First-principles data

Co2Ni6Cu3 in R-3m was studied in r2SCAN, where its Drude plasma frequency equals 6.42 eV, its √⟨v_F²⟩ equals 4.72 ×10⁵ m/s, its figure of merit ρ0λ equals 6.54 ×10⁻¹⁶ Ω m², its minimum plasma frequency equals 5.05 eV, its ħω_p (max) equals 7.01 eV and its ρλ product along the best axis equals 5.16 ×10⁻¹⁶ Ω m².